Computed values

crystal  symmetry  system  method  E_surf [J/m²]
BaAu3Ge  P4/nmm  (100) surface, ending in half a plane of BaAuGe over 2 Au  r²SCAN  0.63
zinc tungsten oxide (ZnWO₄)  P2/c, no. 13  (010) surface, 2 O termination above Zn  r²SCAN  0.47
Ag₃VSe₂S₂ (110) surface  Cmm2, no. 35  a half-occupied layer of Ag termination above Se  r²SCAN+rVV10  0.42
Ti4NiC2  Cmcm  (130) surface, ending in TiNi over 2 Ti  r²SCAN  2.11
KCr4O8  I4/m  (110) surface, ending in half a plane of K over O  r²SCAN  0.93
Sr5Ta4O15  P-3c1  (0001) surface, ending in Sr over 3 O  r²SCAN  0.83
Sc₂SbSe (100) surface  Pnma, no. 62  SbSe termination above Sc  r²SCAN  1.24
BaCaZn₂Ge₂ (101̄2) surface  P3̄m1, no. 164  Ge termination above Zn  r²SCAN  0.83
Chevrel-phase YMo₆Se₈ (112̄0) surface  -  a half-occupied layer of Se termination above a half-occupied layer of Se and Mo  r²SCAN  0.44
Bi(TeO₃)I (100) surface  P2₁/c, no. 14  I termination above Te  r²SCAN+rVV10  0.17
C₁₀H₁₂MnN₂O₆ (100) surface  C2/c, no. 15  a half-occupied layer of H termination above H  r²SCAN+rVV10  0.17
NaMgAs (101) surface  P4/nmm, no. 129  Na termination above Mg  r²SCAN  0.52
NaBa2ReO6  Fm-3m  (111) surface, ending in half a plane of Na over Ba  r²SCAN  0.74
LiGdCl₄ (001) surface  I4₁/a, no. 88  2 Cl termination above LiGd  r²SCAN  0.26
Sc3CuO  P4/mbm  (100) surface, ending in Sc over ScCuO  r²SCAN  1.30
alpha-manganese(IV) fluoride (211) surface  -  F termination above F and 3 F  r²SCAN+U  0.33
Nb₂VC₂ (201̄) surface  C2/m, no. 12  Nb termination above NbC₂  r²SCAN  2.07
yttrium sulfate hydroxide (Y(SO₄)(OH))  P2₁/c, no. 14  (011) surface, O (out of SO) termination above O (out of YO), a half-occupied layer of H, Y (out of YO), 2 O, S (out of SO) and 2 O  r²SCAN  0.52
Ca2Co6P5  I4/mmm  (103) surface, ending in half a plane of P over P and Co  r²SCAN  1.43
PbCl2-type barium chlorobromide (101) surface  -  Br termination above Ba  r²SCAN+rVV10  0.43
Y₆Pt₁₃Al₄ (110) surface  Im3̄m, no. 229  a half-occupied layer of Al termination above Pt  r²SCAN  1.73
Ti₂VO₅ (100) surface  C2/c, no. 15  a half-occupied layer of VO termination above O  r²SCAN+U  1.39
TbMnSi (001) surface  P4/nmm, no. 129  Tb termination above Si  r²SCAN  1.03
SrSeO3  P21/m  (001) surface, ending in O over Se  r²SCAN  0.33